Computed values

* CH₃C(CH)O(ads) → CH₂C(CH)O(ads) + H(ads) on Al/Cu-terminated η2-CuAl(001) in the b < c < a axis setting: rev-vdW-DF2 (remark: not checked against measurements) reaction energy (each species adsorbed separately) 0.34 eV
* reaction VCl₄(g) + SiH₄(g) → V(SiH₃)Cl₃(g) + HCl(g): transition-state theory with Eckart tunneling on CCSD(T)//ωB97X-D3(BJ) (remark: not checked against measurements; its basis overbinds saddles with such heavy atoms, so the barrier is probably too low) log10 of the rate constant in cm³ molecule⁻¹ s⁻¹ (100 °C, high-pressure limit) -35.1, log10 of the rate constant in cm³ molecule⁻¹ s⁻¹ (200 °C, high-pressure limit) -30.2, log10 of the rate constant in cm³ molecule⁻¹ s⁻¹ (300 °C, high-pressure limit) -27.0, log10 of the rate constant in cm³ molecule⁻¹ s⁻¹ (400 °C, high-pressure limit) -24.7
* the gas-phase dissociative ionization e⁻ + BCl2(NiPr2) → BCl2 + NiPr2⁺ (rearranged) + 2 e⁻: r2SCAN-D4//ωB97X-D3(BJ) (remark: not checked against measurements) thermochemical threshold energy at 0 K 9.53 eV
* amorphous In-Zn oxide (In:Zn = 1:3), Zn atom (bonded to 4 O; 2.83 Å from the defect) at an O vacancy (charge +2; the missing O was bonded to 1 In and 2 Zn; nearest metals Zn at 2.2 Å, In at 2.2 Å, Zn at 2.2 Å, Zn at 2.5 Å and Zn at 2.8 Å): HSE06 on r2SCAN geometries (remark: such values missed their lab check; a learned potential made the glass) quadrupole coupling C_Q of ⁶⁷Zn 14.7 MHz
* V_O–NH complex near the o-Hf₀.₅Zr₀.₅O₂(100)/a-Al₂O₃ interface, distance from interface 1 into the amorphous Al₂O₃: 0.0 Å: HSE06 (remark: one site in one model; not checked against measurements) binding energy (positive if bound) relative to a free NH radical (charge 0 before and after) 6.51 eV, binding energy (positive if bound) relative to a free NH radical (Fermi level at the CBM of orthorhombic Hf0.5Zr0.5O2) 6.24 eV
* reaction Ti(N(CH3)2)4* → Ti(CH3NCH2)(N(CH3)2)3* + H* on Si-terminated C54-TiSi2(111) precovered with 8.8 Cl per nm², surface cell area 1.82 nm²: harmonic transition-state theory on optB88-vdW//rev-vdW-DF2 (remark: the same calculation in rev-vdW-DF2 missed its lab check on clean surfaces' barriers; the surface itself rearranges; an adsorbed state may be short-lived; only a state on top of the layer, and a chemisorbed one may have been missed; the layer has a lower arrangement that the search missed; the layer rearranges into a higher form than its reference, and a lower one may exist; may include a further rebuilding of the surface; may be too fast, as any rise to the separated fragments isn't counted) log10 of the forward rate constant in s⁻¹ (200 °C) -6.9, log10 of the forward rate constant in s⁻¹ (300 °C) -4.1, log10 of the forward rate constant in s⁻¹ (400 °C) -2.2
* NO on Ru(0001) with 1.9 preadsorbed MeCp ligands per nm², surface cell area 1.59 nm²: RPBE//rev-vdW-DF2 (remark: the same calculation in rev-vdW-DF2 missed its lab check on clean surfaces) adsorption energy (negative if bound) -2.23 eV
* the aqueous cleavage of the Ge-Ge bond of Ge(GeH3)(OH)2-GeH3 (a cluster model of germanium) by F⁻, no further explicit waters, etchant at 1 mol/L, associative path: LC-ωPBE-D3(BJ)/SMD//B3LYP-D4 (remark: this method missed its lab check; with so few waters the barrier may be far off; ωB97M-V's barriers for Ge and SiGe are far above those from measured etch rates) Gibbs energy barrier at 25 °C (largest rise from the reactants or any minimum reached first) 79.4 kJ/mol, log10 of the Eyring rate per bond in s⁻¹ (25 °C, 1 mol/L of etchant) -1.1